[r2SCAN] Na2Yb(CO3)2F (space group C2/c, #15): hole effective mass along the b axis = 34 m0
[r²SCAN+rVV10] Cs2RbTlI4 (space group P2/m, #10): effective mass of holes in the a direction = 2.4 m0, hole effective mass along the b axis = 2.8 m0, out-of-plane hole effective mass (⊥ ab) = 4.5 m0